First-principles data

HSE06 ΔSCF on r²SCAN+rVV10 geometries gives an F atom (bonded to B; one of 3 alike) of intact adsorbed BF3 on low-cristobalite SiO2 (101) facet carrying trimethylsilyloxy groups at 2.4/nm² and OH at 2.4/nm² (coverage 0.61 per nm²) (remark: not checked against measurements; one of several forms of this termination) a chemical shift ΔEb of the fluorine 1s binding energy relative to fluorine bonded to boron in BF3 vapour of -3.26 eV.
transition-state theory with Eckart tunneling on PBE0-D3(BJ)//ωB97X-D3(BJ) predicts that the gas-phase reaction Al(CH3)3 + Si(OCH3)(OSiH3)3 → Al(CH3O)(CH3)2 + Si(CH3)(OSiH3)3 (second reactant: a molecular model of a methoxy group; surface modeled: silica) (remark: not checked against measurements) has a log10 k_HPL at 100 °C (k in cm³/molecule/s) of -20.1, a log10 k_HPL at 200 °C (k in cm³/molecule/s) of -19.5, a log10 k_HPL at 300 °C (k in cm³/molecule/s) of -19.0 and a log10 k_HPL at 400 °C (k in cm³/molecule/s) of -18.6.
B2GP-PLYP-D3(BJ)//ωB97X-D3(BJ) gives dissociative electron attachment to gas-phase CoBr(CO)2 producing CoBr(CO)⁻ and CO (remark: not checked against measurements) a thermodynamic energy threshold E_thr at 0 K of -0.35 eV.
RPBE predicts that Si at the Σ3(110) twist GB in bcc Mo (1.19 solute atoms per nm²) (remark: the same calculation in r2SCAN missed its lab check) has a segregation energy at the most stable site, relative to the most stable site in bulk Mo (negative = bound) of -0.13 eV.